| Compound | Space group | System | Theory | Remark | Calculated band-gap energy [eV] |
|---|---|---|---|---|---|
| PdAl | - | (110)-oriented film, about 10 Å thick, with In for the outermost Al | r2SCAN meta-GGA | - | 0.00 |
| Sn₂As₂STe₄ | C2/m | - | SOGGA | doubtful: the gap is so narrow that the bands may be crossed or inverted | 0.10 |
| Ba₂PtAuAl₄ | Amm2 | - | SG4 | - | 0.00 |
| ordered Zn₀.₅Hg₀.₅Pb₄Se₄Te | Amm2 | - | HSE06 hybrid DFT | - | 0.16 |
| WMo₈ | I4/mmm | (100) face, 9.4 Å film | HSE06 hybrid DFT | - | 0.00 |
| Rh₆CoPt₂ | - | (100)-oriented film, about 11 Å thick (on the ordered crystal's own axes), with Cu for the outermost Rh | HSE06 hybrid DFT | - | 0.00 |
| BeZnS₂ | Cm | (010) face, 7.2 Å film | r2SCAN meta-GGA | - | 3.61 |
| Co₃Ga | Pm3̄m | - | rVV10+SOC | - | 0.00 |
| ordered RbAlSe₁.₅S₀.₅ | Pm | - | HSE06 hybrid DFT | - | 3.68 |
| Li₃NdBi₂ | P3̄m1 | (101̄0) face, 4.0 Å film | r2SCAN meta-GGA | - | 0.00 |
| CaAu₄Cd₂ | I4/mmm | (100) face, 3.5 Å film | DFT (PBEsol) | - | 0.00 |
| TiVO₄ | Imm2 | (010) face, 3.8 Å film | HSE06 hybrid DFT | - | 2.01 |